Relaxed structures from a DFT study of these cases:
- a Si vacancy with added H near the interface of amorphous SiO2 on amorphous InGaZnO4
- a Si vacancy near the interface of amorphous SiO2 on amorphous InGaZnO4

They can include metastable forms and reference structures, such as a clean host or a free molecule. Learned potentials proposed many of the starting structures, and made any amorphous part.

A periodic cell (Ga20In20O150Si34Zn20, charge -3, net moment 1 μB), relaxed in HSE06:
244
Lattice="11 0 0 0 11 0 0 0 26.3236" pbc="T T T"
O 9.836 0.647 0.18
O 7.702 10.047 0.158
O 6.752 1.929 0.399
Zn 0.535 5.83 0.416
O 1.618 7.551 0.528
Zn 8.877 2.192 0.568
O 2.171 2.541 0.584
O 4.71 3.827 0.555
Ga 6.32 0.19 0.725
O 9.658 6.15 0.783
O 2.324 10.55 0.801
O 6.815 7.505 1.009
O 10.125 9.176 1.063
In 5.586 5.804 1.173
In 8.805 7.684 1.7
Zn 2.843 3.961 1.848
Ga 0.932 8.746 1.942
O 8.947 3.395 2.037
O 0.965 4.785 2.042
In 1.88 1.094 2.129
O 6.019 10.715 2.454
O 3.984 5.416 2.616
Ga 10.597 3.676 2.762
Zn 4.534 9.413 2.767
O 2.676 8.534 2.871
O 0.222 1.981 3.019
O 0.732 10.333 3.028
O 5.812 2.763 3.134
O 6.574 5.529 3.112
O 10.884 7.548 3.07
O 2.886 2.618 3.313
Zn 7.748 2.818 3.419
O 8.142 8.6 3.394
O 3.519 10.995 3.425
Ga 5.213 4.399 3.686
Zn 7.575 10.381 3.726
Zn 0.72 5.907 3.809
Zn 3.517 6.992 3.755
O 8.457 1.058 4.026
Zn 6.744 7.243 4.027
In 5.149 1.08 4.097
Ga 2.165 9.989 4.164
O 5.071 8.179 4.263
O 10.378 4.569 4.371
In 10.513 0.697 4.501
In 9.734 8.09 4.78
O 2.263 6.181 4.976
Ga 2.514 2.233 5.075
O 1.581 0.641 5.307
O 8.122 6.874 5.343
O 6.407 10.824 5.282
O 7.205 3.23 5.416
O 4.743 4.731 5.438
O 9.803 9.989 5.511
O 4.241 2.025 5.713
O 1.985 9.049 5.654
In 7.965 5.016 5.986
Zn 5.434 9.133 6.048
Zn 10.773 3.745 6.123
O 9.953 1.914 6.188
O 1.782 3.561 6.166
O 10.975 7.119 6.167
In 7.844 1.262 6.264
Ga 3.072 4.984 6.315
Ga 1.745 7.489 6.503
Ga 5.379 3.392 6.69
O 4.114 10.164 6.954
In 2.007 10.476 7.232
O 9.572 4.91 7.25
O 2.903 6.429 7.44
O 6.301 7.992 7.416
Zn 9.848 9.932 7.441
O 6.086 1.831 7.453
Ga 4.661 0.694 7.745
O 6.598 4.727 7.693
Ga 10.136 6.628 7.733
O 3.857 3.897 7.795
O 7.945 10.634 7.916
O 2.886 1.179 8.083
Zn 10.358 1.689 8.178
O 9.25 8.171 8.152
O 0.22 10.97 8.246
O 1.554 8.616 8.28
O 8.466 2.138 8.444
Ga 2.346 2.904 8.376
Ga 7.543 8.854 8.427
O 0.497 3.21 8.647
Zn 5.722 6.567 8.605
Ga 7.66 3.746 8.917
O 0.406 6.104 8.933
Ga 7.25 0.872 9.347
O 5.457 0.208 9.381
In 2.352 6.956 9.458
Ga 10.716 4.554 9.68
O 4.371 7.635 9.669
O 8.86 4.777 9.868
Zn 0.623 9.39 9.854
O 6.524 2.893 10.094
O 2.821 2.857 10.153
O 7.093 8.865 10.195
Zn 4.722 3.696 10.254
In 5.079 9.456 10.433
O 6.261 5.897 10.474
O 3.434 5.404 10.555
O 10.356 10.281 10.898
O 7.891 0.456 10.999
O 1.417 7.984 11.123
O 3.268 10.213 11.207
O 0.426 4.881 11.348
Ga 7.952 5.748 11.267
In 3.065 1.198 11.425
Ga 4.724 6.508 11.364
O 9.081 7.154 11.401
O 9.662 2.478 11.501
Zn 2.252 4.169 11.534
In 8.598 9.301 11.724
Ga 10.507 0.876 11.86
In 7.607 2.345 11.977
O 4.454 2.78 11.979
O 1.202 1.586 12.202
O 4.78 8.208 12.21
In 0.022 6.9 12.362
O 7.6 4.427 12.531
Zn 10.394 3.826 12.677
In 2.689 8.867 12.822
O 6.143 1.198 13.032
O 4.476 5.658 13.075
O 10.145 8.527 13.341
O 7.219 9.576 13.332
O 9.814 0.06 13.398
Si 4.881 2.126 13.417
O 2.303 4.203 13.507
O 2.145 6.863 13.478
O 3.562 1.196 13.684
O 10.281 5.483 13.723
Ga 5.851 8.443 13.77
O 1.294 10.004 13.812
Si 3.063 5.591 13.917
Zn 7.571 0.277 14.089
In 6.288 4.88 14.135
O 6.733 6.912 14.073
Si 10.716 9.846 14.055
In 1.813 2.209 14.23
O 10.811 2.702 14.22
O 8.225 2.087 14.309
O 5.19 3.218 14.514
O 4.246 9.124 14.592
Si 9.496 2.582 15.154
Si 10.093 5.46 15.337
O 3.514 5.634 15.482
O 9.235 4.094 15.691
O 10.325 9.971 15.65
Zn 7.66 6.931 15.878
O 0.562 5.262 16.044
O 9.483 6.759 15.966
Si 4.141 9.866 16.044
O 6.951 5.051 16.144
O 5.468 10.81 16.133
O 2.036 2.286 16.229
O 9.884 1.541 16.344
O 2.842 10.784 16.295
O 7.96 10.857 16.492
Si 9.584 10.983 16.641
O 6.522 8.131 16.722
Si 3.786 5.229 17.019
O 4.599 3.859 17.128
Si 6.564 0.272 17.215
Si 2.54 1.124 17.174
O 4.137 8.835 17.289
O 6.416 1.875 17.392
Si 0.834 5.411 17.607
O 4.707 6.338 17.735
Si 5.345 7.821 17.715
O 2.397 5.064 17.836
O 3.891 1.508 18.007
Si 5.082 2.599 17.965
O 0.632 6.925 18.191
O 10.039 10.682 18.162
O 1.435 0.789 18.314
O 10.836 4.46 18.472
O 6.427 10.648 18.698
Si 0.019 0.633 19.031
O 10.218 2.016 19.261
O 5.832 8.158 19.262
O 5.435 3.068 19.48
O 2.63 8.076 19.546
Si 1.188 7.344 19.63
Si 10.472 3.526 19.724
Si 5.889 9.665 19.852
O 4.357 9.969 20.305
O 0.2 8.361 20.415
O 3.167 3.982 20.487
O 1.373 6.014 20.52
O 0.281 10.986 20.48
O 9.179 4.054 20.576
O 0.718 3.501 20.747
Si 4.746 3.826 20.701
O 5.303 5.338 20.85
Si 3.364 8.802 20.791
Si 1.823 4.594 21.105
O 6.751 9.86 21.195
Si 0.646 9.658 21.289
O 4.085 7.647 21.677
O 2.214 9.529 21.659
Si 5.062 6.417 22.022
O 4.987 2.996 22.061
Si 8.856 3.959 22.157
O 6.521 6.994 22.325
O 7.566 3.043 22.443
O 1.977 4.845 22.687
O 8.932 8.04 22.732
O 10.905 9.724 22.7
Si 6.833 10.386 22.735
O 8.578 5.424 22.824
O 6.151 0.842 22.907
O 10.164 3.411 22.915
Si 6.169 2.441 23.003
O 8.428 10.621 22.978
Si 7.898 6.875 23.113
O 4.44 5.615 23.308
Si 9.471 9.451 23.333
O 6.234 9.344 23.785
Si 3.002 5.108 23.895
O 5.873 2.924 24.512
Si 10.612 3.459 24.473
O 0.803 2.384 24.66
O 3.056 3.697 24.691
O 7.638 6.887 24.71
O 2.488 6.353 24.809
O 9.667 9.39 24.919
O 3.035 0.939 24.995
O 10.959 4.953 25.02
O 2.925 9.101 25.079
Si 2.293 2.381 25.31
O 9.201 3.201 25.259
In 8.733 5.263 25.57
In 6.239 8.454 25.596
Si 2.87 7.614 25.778
Si 3.269 10.533 25.828
Si 5.998 3.269 26.095
O 4.884 10.376 26.195
O 6.941 4.587 26.291
O 4.399 7.333 26.299
Si 9.374 10.164 26.316

A periodic cell (Ga20In20O150Si34Zn20, charge -3, net moment 1 μB), relaxed in HSE06:
244
Lattice="11 0 0 0 11 0 0 0 26.3236" pbc="T T T"
O 9.858 0.64 0.237
O 7.728 10.031 0.152
O 6.798 1.92 0.421
Zn 0.541 5.832 0.42
O 4.758 3.789 0.536
O 1.642 7.546 0.512
Zn 8.904 2.192 0.616
O 2.203 2.546 0.599
Ga 6.355 0.178 0.727
O 9.659 6.141 0.773
O 2.436 10.572 0.819
O 6.814 7.497 0.968
O 10.154 9.132 0.989
In 5.6 5.776 1.118
In 8.791 7.69 1.665
Zn 2.83 3.96 1.878
Ga 0.933 8.725 1.94
In 1.891 1.092 2.138
O 8.943 3.416 2.07
O 0.966 4.792 2.052
O 6.017 10.714 2.451
O 3.988 5.407 2.597
Ga 10.6 3.686 2.781
Zn 4.53 9.418 2.771
O 2.673 8.527 2.875
O 0.217 1.982 3.01
O 0.739 10.333 2.998
O 6.569 5.531 3.068
O 10.885 7.546 3.069
O 5.815 2.771 3.175
O 2.889 2.613 3.338
O 8.15 8.609 3.374
Zn 7.744 2.853 3.455
O 3.52 10.988 3.455
Ga 5.217 4.418 3.691
Zn 3.526 6.983 3.741
Zn 7.572 10.389 3.748
Zn 0.729 5.915 3.824
Zn 6.751 7.237 3.995
In 5.139 1.086 4.118
O 8.441 1.085 4.057
Ga 2.152 9.982 4.161
O 5.076 8.172 4.255
O 10.405 4.575 4.391
In 10.503 0.725 4.515
In 9.73 8.09 4.777
O 2.275 6.2 4.986
Ga 2.51 2.244 5.104
O 1.562 0.656 5.306
O 8.112 6.869 5.328
O 6.398 10.83 5.294
O 7.189 3.274 5.478
O 4.748 4.742 5.453
O 9.786 10.001 5.493
O 1.916 9.064 5.654
O 4.237 2.024 5.753
Zn 5.407 9.128 6.042
In 7.927 5.061 6.103
O 9.945 1.935 6.218
O 1.773 3.581 6.177
Zn 10.76 3.772 6.15
O 10.964 7.126 6.181
In 7.836 1.298 6.285
Ga 3.07 4.995 6.331
Ga 1.737 7.501 6.511
Ga 5.383 3.41 6.728
O 4.072 10.184 6.905
In 1.97 10.5 7.228
O 9.578 4.948 7.31
O 6.273 7.987 7.417
Zn 9.819 9.983 7.426
O 6.075 1.834 7.495
O 2.872 6.435 7.463
Ga 4.619 0.707 7.715
O 3.846 3.918 7.807
O 6.587 4.754 7.791
Ga 10.14 6.679 7.768
O 7.921 10.679 7.918
O 2.852 1.2 8.093
O 9.23 8.22 8.147
Zn 10.34 1.733 8.23
O 0.191 -0.001 8.252
O 1.556 8.638 8.287
Ga 2.347 2.929 8.424
Ga 7.51 8.895 8.386
O 8.455 2.204 8.492
O 0.499 3.252 8.704
Zn 5.751 6.577 8.688
O 0.391 6.162 8.99
Ga 7.681 3.82 9.062
Ga 7.152 0.967 9.326
O 5.4 0.193 9.355
In 2.362 6.981 9.483
Ga 10.656 4.613 9.698
O 4.376 7.632 9.711
Zn 0.599 9.396 9.838
O 8.838 4.879 9.993
O 6.526 2.846 10.136
O 2.866 2.885 10.195
O 7.044 8.807 10.156
Zn 4.755 3.756 10.362
In 5.058 9.463 10.453
O 6.227 5.83 10.574
O 3.407 5.44 10.65
O 10.335 10.286 10.887
O 7.741 0.38 10.984
O 1.403 8.026 11.133
O 3.268 10.233 11.221
O 0.354 4.872 11.392
In 3.105 1.218 11.46
O 9.602 2.375 11.507
Zn 2.166 4.176 11.518
Ga 4.727 6.519 11.461
O 9.092 7.28 11.509
Ga 7.824 5.926 11.603
In 8.51 9.415 11.594
Ga 10.544 0.851 11.902
In 7.562 2.245 12.048
O 4.551 2.731 12.018
O 1.218 1.579 12.201
O 4.807 8.22 12.275
In 0.071 6.874 12.366
Zn 10.138 3.857 12.646
O 7.715 4.311 12.609
In 2.706 8.902 12.831
O 6.097 1.049 13.108
O 4.512 5.708 13.202
O 6.973 6.773 13.343
O 9.777 10.914 13.349
O 2.13 6.865 13.425
Si 4.904 2.09 13.483
O 2.311 4.213 13.476
O 7.378 9.346 13.572
O 3.527 1.248 13.738
O 10.161 5.503 13.727
O 10.231 8.357 13.662
O 1.273 10.025 13.796
Si 3.04 5.602 13.916
Ga 5.818 8.265 13.942
Si 10.73 9.821 14.116
Zn 7.47 0.159 14.21
In 1.765 2.276 14.218
O 10.739 2.683 14.159
In 6.412 4.885 14.239
O 8.212 1.945 14.315
Zn 8.453 7.726 14.379
O 5.297 3.185 14.543
O 4.153 9.292 14.471
Si 9.459 2.537 15.133
Si 9.856 5.451 15.335
O 3.332 5.657 15.498
O 9.114 4.025 15.652
O 10.312 10.002 15.698
O 9.005 6.684 15.817
O 6.122 7.902 15.812
Si 4.098 10.021 15.919
O 5.475 10.924 16.03
O 0.311 5.372 16.085
O 1.971 2.4 16.223
O 6.551 5.269 16.215
O 2.797 10.909 16.244
O 9.889 1.56 16.366
O 7.938 10.895 16.498
Si 9.569 0.016 16.685
Si 3.689 5.32 17.021
Si 2.489 1.228 17.148
O 4.181 8.963 17.129
Si 6.529 0.417 17.152
O 4.519 3.965 17.187
Si 5.361 7.832 17.233
O 6.379 2.015 17.285
Si 0.703 5.416 17.621
O 4.549 6.506 17.677
O 2.28 5.13 17.82
Si 5.043 2.675 17.938
O 3.861 1.574 17.958
O 0.435 6.901 18.247
O 10.018 10.693 18.2
O 1.393 0.864 18.286
O 10.784 4.391 18.483
O 6.217 8.274 18.605
O 6.394 10.847 18.648
Si 0.015 0.641 19.061
O 10.167 1.983 19.346
O 5.432 3.029 19.47
O 2.569 7.94 19.467
Si 1.101 7.292 19.644
Si 5.997 9.578 19.56
Si 10.463 3.497 19.77
O 4.44 9.691 20
O 0.2 8.365 20.444
O 3.2 4.045 20.474
O 1.275 5.972 20.55
O 0.37 10.977 20.48
O 9.201 4.065 20.637
Si 3.405 8.663 20.639
O 0.754 3.447 20.743
Si 4.769 3.789 20.701
O 5.422 5.258 20.861
O 6.762 9.694 20.994
Si 1.825 4.575 21.106
Si 0.741 9.645 21.28
O 4.149 7.539 21.543
O 2.333 9.482 21.539
Si 5.134 6.354 22
O 4.979 2.934 22.053
Si 8.869 3.929 22.211
O 6.585 6.954 22.309
O 7.57 3.019 22.465
Si 6.891 10.287 22.523
O 6.215 0.756 22.692
O 2.002 4.816 22.685
O 9.04 7.98 22.721
O 0.024 9.7 22.709
O 8.498 10.539 22.712
O 10.182 3.364 22.946
O 8.601 5.38 22.923
Si 6.18 2.341 22.955
Si 7.953 6.87 23.124
O 4.474 5.595 23.291
Si 9.541 9.439 23.251
O 6.344 9.308 23.666
Si 3.027 5.112 23.884
O 5.873 2.73 24.495
Si 10.652 3.438 24.5
O 0.851 2.372 24.673
O 3.087 3.718 24.709
O 7.683 6.931 24.714
O 2.509 6.38 24.759
O 9.651 9.495 24.843
O 3.089 0.956 24.996
O 10.999 4.941 25.021
O 2.945 9.119 25.07
Si 2.34 2.391 25.325
O 9.254 3.182 25.302
In 8.761 5.254 25.541
In 6.272 8.474 25.535
Si 2.889 7.623 25.755
Si 3.328 10.543 25.815
Si 6.024 3.217 26.048
O 4.958 10.366 26.122
O 6.936 4.568 26.152
O 4.42 7.329 26.258
Si 9.396 10.169 26.293

A periodic cell (Ga20In20O150Si34Zn20, charge -4), relaxed in HSE06:
244
Lattice="11 0 0 0 11 0 0 0 26.3236" pbc="T T T"
O 6.921 4.581 0.027
O 4.397 7.339 0.009
O 9.813 0.626 0.107
O 7.673 10.046 0.153
O 6.725 1.924 0.374
Zn 0.541 5.827 0.425
Zn 8.872 2.164 0.545
O 4.667 3.832 0.547
O 1.61 7.555 0.549
O 2.134 2.531 0.569
Ga 6.293 0.192 0.726
O 9.672 6.152 0.812
O 2.285 10.541 0.795
O 6.851 7.481 1.012
O 10.1 9.189 1.095
In 5.584 5.813 1.212
Zn 2.856 3.955 1.833
In 8.83 7.667 1.769
O 8.96 3.387 1.99
O 0.979 4.789 2.046
Ga 0.935 8.75 1.971
In 1.882 1.091 2.13
O 6.027 10.705 2.452
O 3.993 5.411 2.627
Ga 10.599 3.678 2.744
Zn 4.545 9.408 2.778
O 2.68 8.537 2.883
O 0.228 1.99 3.013
O 0.744 10.339 3.04
O 5.815 2.756 3.086
O 6.583 5.529 3.126
O 10.874 7.557 3.091
O 2.902 2.605 3.274
Zn 7.769 2.781 3.378
O 8.136 8.582 3.44
O 3.537 10.993 3.42
Ga 5.235 4.381 3.695
Zn 7.591 10.372 3.721
Zn 0.716 5.912 3.837
Zn 3.526 6.989 3.764
O 8.499 1.026 3.961
In 5.168 1.088 4.098
Zn 6.75 7.218 4.099
Ga 2.183 10.005 4.18
O 10.341 4.581 4.343
O 5.08 8.173 4.26
In 10.526 0.693 4.501
In 9.74 8.092 4.838
Ga 2.524 2.258 5.046
O 2.266 6.21 4.981
O 1.601 0.661 5.295
O 7.269 3.174 5.314
O 8.164 6.817 5.346
O 6.43 10.835 5.271
O 4.749 4.738 5.43
O 9.813 9.999 5.535
O 4.246 2.059 5.677
O 1.961 9.073 5.666
In 8.069 4.926 5.927
Zn 5.436 9.158 6.033
O 1.78 3.612 6.061
Zn 10.818 3.746 6.09
O 9.982 1.927 6.167
O 0.011 7.121 6.19
In 7.868 1.268 6.279
Ga 3.068 4.997 6.308
Ga 1.772 7.519 6.543
Ga 5.372 3.396 6.69
O 4.107 10.205 6.901
O 9.651 4.893 7.227
In 2.013 10.516 7.236
O 6.299 7.976 7.343
O 6.083 1.827 7.416
O 2.961 6.457 7.44
Zn 9.85 9.943 7.481
O 6.667 4.617 7.565
Ga 4.682 0.689 7.76
O 3.839 3.916 7.772
Ga 10.158 6.614 7.752
O 7.949 10.618 7.917
O 2.917 1.202 8.111
O 9.234 8.154 8.1
Zn 10.397 1.731 8.176
O 0.233 10.996 8.237
O 1.61 8.643 8.301
O 8.496 2.125 8.407
Ga 7.522 8.831 8.396
Ga 2.418 2.914 8.502
Zn 5.677 6.532 8.484
O 0.573 3.215 8.705
Ga 7.654 3.74 8.929
O 0.452 6.116 8.942
O 5.496 0.171 9.353
Ga 7.279 0.869 9.371
In 2.412 6.991 9.491
Ga 10.735 4.579 9.697
O 4.465 7.653 9.654
O 8.874 4.797 9.82
Zn 0.698 9.407 9.894
O 6.616 2.714 10.081
O 6.151 5.48 10.101
O 2.97 2.922 10.243
O 7.084 8.795 10.161
Zn 4.896 3.824 10.319
In 5.079 9.486 10.468
O 3.413 5.521 10.638
O 10.403 10.279 10.906
O 7.872 0.338 11.028
Ga 7.875 5.841 11.2
O 1.461 8.014 11.151
O 3.28 10.329 11.224
Ga 4.877 6.547 11.325
O 9.206 7.146 11.266
O 0.41 4.86 11.391
O 9.701 2.399 11.472
In 3.203 1.3 11.553
Zn 2.284 4.257 11.581
In 8.627 9.227 11.664
Ga 10.595 0.848 11.896
In 7.656 2.257 11.983
O 4.602 2.967 12.064
O 4.622 8.283 12.197
O 1.28 1.571 12.266
O 6.572 6.734 12.26
O 7.793 4.355 12.449
In 0.047 6.881 12.371
Zn 10.193 3.871 12.646
In 2.688 8.894 12.856
O 6.108 1.186 13.034
O 4.362 5.764 13.133
O 9.849 0.038 13.408
O 10.14 8.49 13.363
O 7.264 9.392 13.355
Si 5.007 2.289 13.493
O 2.276 4.245 13.565
O 2.019 6.901 13.575
Ga 5.896 8.175 13.605
O 3.64 1.451 13.811
In 6.311 5.121 13.781
O 10.204 5.494 13.765
O 1.29 9.991 13.876
Zn 7.485 0.15 14.008
Si 2.983 5.658 13.986
Si 10.708 9.813 14.071
O 10.736 2.728 14.199
O 8.2 1.927 14.316
In 1.756 2.282 14.253
O 5.545 3.384 14.515
O 4.276 9.106 14.559
O 6.335 6.877 14.868
Si 9.442 2.507 15.14
Si 10.032 5.359 15.364
O 3.426 5.675 15.558
O 9.114 4.018 15.683
O 10.265 9.903 15.664
Zn 7.773 7.27 16.038
Si 4.221 9.784 16.014
O 0.508 5.15 16.068
O 9.444 6.627 16.085
O 5.542 10.747 16.144
O 9.877 1.492 16.341
O 1.973 2.17 16.252
O 2.925 10.687 16.364
O 7.98 10.777 16.681
Si 9.595 10.939 16.68
Si 3.8 5.22 17.046
O 4.663 3.859 17.073
Si 2.569 1.044 17.182
O 4.316 8.712 17.219
Si 6.558 0.228 17.293
O 6.434 1.843 17.437
O 6.874 7.991 17.45
Si 0.846 5.365 17.61
O 4.732 6.269 17.845
O 2.404 4.984 17.854
Si 5.404 7.742 17.932
O 3.909 1.518 17.987
Si 5.094 2.601 17.955
O 0.688 6.903 18.16
O 10.133 10.638 18.173
O 1.528 0.706 18.383
O 10.828 4.467 18.508
O 6.284 10.631 18.774
Si 0.087 0.594 19.052
O 10.296 1.989 19.239
O 5.415 3.108 19.467
O 5.534 8.172 19.53
Si 1.189 7.354 19.611
O 2.609 8.134 19.563
Si 10.479 3.497 19.731
Si 5.757 9.713 19.98
O 0.159 8.342 20.388
O 3.144 3.969 20.52
O 9.145 3.967 20.549
O 1.39 6.029 20.509
O 4.253 10.066 20.499
O 0.282 10.97 20.522
Si 4.726 3.83 20.71
O 0.697 3.521 20.784
O 5.268 5.346 20.875
Si 3.314 8.803 20.864
Si 1.808 4.612 21.123
Si 0.588 9.615 21.311
O 6.699 9.921 21.265
O 2.128 9.448 21.746
O 3.985 7.62 21.756
O 4.983 2.976 22.051
Si 8.823 3.935 22.133
Si 5.009 6.417 22.053
O 7.553 3 22.446
O 6.455 7.018 22.354
O 1.948 4.886 22.702
O 8.517 5.42 22.717
O 8.862 8.031 22.727
O 10.82 9.697 22.704
Si 6.779 10.397 22.817
O 10.137 3.432 22.909
O 6.103 0.849 23.021
Si 6.146 2.45 23.031
Si 7.851 6.844 23.1
O 8.373 10.614 23.071
O 4.422 5.585 23.336
Si 9.407 9.418 23.366
O 6.171 9.33 23.832
Si 2.979 5.097 23.917
O 5.856 2.999 24.514
Si 10.578 3.469 24.468
O 0.759 2.381 24.647
O 3.02 3.666 24.672
O 7.62 6.824 24.7
O 2.486 6.327 24.86
O 9.628 9.306 24.947
O 2.989 0.919 24.982
O 10.934 4.954 25.029
O 2.913 9.085 25.087
O 9.163 3.209 25.245
Si 2.25 2.361 25.3
In 8.712 5.255 25.637
In 6.244 8.434 25.629
Si 2.866 7.609 25.808
Si 3.24 10.524 25.831
Si 5.968 3.28 26.111
O 4.849 10.388 26.212
Si 9.345 10.136 26.32

A periodic cell (Ga20In20O150Si34Zn20, charge -4), relaxed in HSE06:
244
Lattice="11 0 0 0 11 0 0 0 26.3236" pbc="T T T"
Si 9.292 10.155 0.007
O 9.77 0.643 0.091
O 7.62 10.071 0.158
O 6.69 1.948 0.356
Zn 0.505 5.842 0.417
Zn 8.836 2.188 0.52
O 1.571 7.576 0.533
O 2.084 2.555 0.553
O 4.631 3.845 0.551
Ga 6.247 0.221 0.723
O 9.635 6.156 0.807
O 2.241 10.564 0.775
O 6.824 7.491 0.963
O 10.052 9.213 1.103
In 5.544 5.836 1.188
Zn 2.822 3.969 1.823
In 8.793 7.675 1.754
O 8.932 3.395 1.977
O 0.945 4.802 2.037
Ga 0.908 8.757 1.967
In 1.858 1.105 2.114
O 6.004 10.714 2.445
O 3.967 5.421 2.613
Ga 10.57 3.686 2.734
Zn 4.526 9.412 2.772
O 2.661 8.545 2.865
O 0.208 2.001 3.004
O 0.724 10.346 3.031
O 5.802 2.756 3.074
O 6.559 5.539 3.088
O 10.853 7.558 3.076
O 2.888 2.607 3.25
Zn 7.751 2.775 3.367
O 8.105 8.576 3.43
O 3.519 10.998 3.405
Ga 5.217 4.385 3.666
Zn 3.503 6.998 3.749
Zn 7.577 10.37 3.707
Zn 0.69 5.912 3.84
O 8.486 1.024 3.947
In 5.16 1.081 4.085
Zn 6.729 7.206 4.095
O 5.063 8.171 4.245
Ga 2.167 10.012 4.17
O 10.306 4.579 4.341
In 10.515 0.689 4.483
In 9.722 8.087 4.822
Ga 2.518 2.25 5.024
O 2.253 6.206 4.962
O 1.591 0.656 5.284
O 7.259 3.165 5.311
O 8.155 6.803 5.325
O 6.423 10.826 5.26
O 4.75 4.733 5.408
O 9.794 9.995 5.514
O 1.942 9.066 5.648
O 4.239 2.054 5.656
In 8.082 4.912 5.905
O 1.773 3.616 6.01
Zn 5.441 9.137 6.025
Zn 10.819 3.726 6.082
O 9.982 1.911 6.156
O 0.004 7.109 6.162
In 7.865 1.253 6.266
Ga 3.065 4.986 6.284
Ga 1.768 7.508 6.528
Ga 5.375 3.385 6.666
O 4.107 10.18 6.884
O 9.652 4.88 7.221
In 2.01 10.494 7.228
O 6.318 7.95 7.322
O 6.077 1.814 7.399
O 2.963 6.444 7.412
Zn 9.845 9.935 7.454
O 6.673 4.614 7.56
Ga 4.687 0.663 7.744
O 3.835 3.899 7.739
Ga 10.172 6.603 7.733
O 7.943 10.593 7.896
O 2.923 1.175 8.085
O 9.255 8.142 8.092
Zn 10.407 1.704 8.172
O 0.228 10.962 8.244
O 1.619 8.615 8.278
O 8.503 2.095 8.38
Ga 7.535 8.805 8.375
Ga 2.447 2.884 8.498
Zn 5.724 6.493 8.482
O 0.603 3.187 8.659
Ga 7.679 3.718 8.9
O 0.478 6.102 8.908
O 5.495 0.141 9.34
Ga 7.281 0.838 9.353
In 2.465 6.958 9.473
Ga 10.773 4.557 9.643
O 4.503 7.608 9.619
O 8.919 4.719 9.822
Zn 0.662 9.327 9.855
O 6.638 2.697 10.054
O 6.217 5.473 10.133
O 7.106 8.746 10.142
O 3.02 2.863 10.228
Zn 4.946 3.808 10.333
In 5.101 9.426 10.436
O 3.485 5.472 10.599
O 7.88 0.304 10.996
O 10.422 10.158 10.965
O 1.484 7.973 11.116
Ga 7.924 5.78 11.224
O 9.267 7.079 11.241
O 3.346 10.286 11.242
O 0.491 4.786 11.324
Ga 4.95 6.477 11.365
O 9.801 2.238 11.49
Zn 2.368 4.211 11.55
In 3.332 1.259 11.551
In 8.633 9.138 11.653
In 7.737 2.252 11.922
Ga 10.688 0.697 11.994
O 4.63 2.936 12.067
O 4.625 8.212 12.167
O 1.406 1.373 12.29
O 6.668 6.727 12.32
In 0.107 6.777 12.343
O 7.851 4.306 12.444
Zn 10.398 3.688 12.59
In 2.684 8.869 12.83
O 6.232 1.258 13.039
O 4.445 5.656 13.093
O 7.273 9.39 13.31
Si 5.117 2.34 13.517
O 2.325 4.176 13.534
O 2.086 6.828 13.467
O 10.142 8.264 13.455
O 9.861 10.842 13.462
Ga 5.851 8.251 13.587
O 10.441 5.246 13.736
O 3.796 1.438 13.874
In 6.506 5.224 13.907
Si 3.053 5.598 13.912
Zn 7.573 0.132 13.957
O 1.261 9.805 13.994
O 10.873 2.445 14.101
Si 10.679 9.599 14.158
In 1.906 2.192 14.252
O 8.317 1.824 14.435
O 5.638 3.458 14.521
O 4.272 9.282 14.464
O 5.996 7.04 14.927
O 8.345 5.836 15.148
Si 9.669 2.254 15.151
Si 9.804 5.179 15.203
O 3.379 5.678 15.503
O 10.134 9.618 15.744
O 9.547 3.711 15.844
Si 4.296 9.868 15.954
Zn 7.492 7.159 16.086
O 5.61 10.848 16.096
O 10.858 5.9 16.22
O 10.146 1.207 16.298
O 2.034 2.186 16.27
O 2.99 10.704 16.418
O 8.011 10.823 16.84
Si 9.629 10.761 16.756
Si 3.587 5.284 17.031
O 4.452 3.921 17.149
O 4.522 8.744 17.091
Si 2.598 1.06 17.221
Si 6.557 0.341 17.303
O 6.394 1.955 17.441
O 2.077 5.138 17.648
Si 0.541 5.655 17.639
O 6.906 7.567 17.732
O 4.432 6.343 17.92
Si 5.039 2.686 17.98
Si 5.345 7.689 17.991
O 3.914 1.543 18.061
O 0.512 7.126 18.34
O 10.185 10.545 18.263
O 1.541 0.697 18.396
O 10.633 4.626 18.509
O 6.214 10.701 18.758
Si 0.097 0.619 19.059
O 10.319 2.04 19.127
O 5.416 3.22 19.47
O 5.395 8.275 19.536
Si 10.403 3.546 19.672
O 2.531 8.306 19.659
Si 1.129 7.5 19.762
Si 5.692 9.804 19.979
O 3.09 4.02 20.43
O 9.057 3.905 20.518
O 1.401 6.122 20.545
O 0.282 0.097 20.575
O 0.126 8.448 20.606
O 4.222 10.199 20.562
O 0.631 3.619 20.712
Si 4.671 3.928 20.691
O 5.157 5.46 20.867
Si 3.276 8.949 20.954
Si 1.773 4.664 21.086
O 6.676 9.966 21.244
Si 0.572 9.777 21.433
O 3.949 7.745 21.819
O 2.116 9.613 21.864
O 4.917 3.079 22.04
Si 8.771 3.97 22.105
Si 4.959 6.516 22.07
O 6.428 7.08 22.335
O 7.485 3.079 22.473
O 8.511 5.494 22.602
O 1.946 4.87 22.672
O 8.841 8.113 22.7
O 10.771 9.89 22.803
Si 6.714 10.452 22.797
O 6.025 0.906 22.948
O 10.088 3.477 22.884
Si 6.07 2.507 23.011
Si 7.844 6.899 23.049
O 8.297 10.678 23.102
O 4.387 5.659 23.345
Si 9.348 9.494 23.388
O 6.095 9.39 23.814
Si 2.947 5.13 23.904
Si 10.539 3.507 24.442
O 5.771 3.004 24.508
O 0.726 2.423 24.615
O 7.614 6.848 24.649
O 2.987 3.708 24.676
O 2.426 6.363 24.832
O 2.947 0.951 24.966
O 10.893 4.992 25.004
O 9.54 9.305 24.963
O 2.873 9.113 25.071
O 9.128 3.24 25.225
Si 2.21 2.395 25.285
In 8.671 5.286 25.62
In 6.21 8.466 25.598
Si 2.823 7.636 25.787
Si 3.199 10.553 25.814
Si 5.922 3.298 26.098
O 4.805 10.42 26.203
O 6.872 4.606 26.308
O 4.356 7.36 26.303
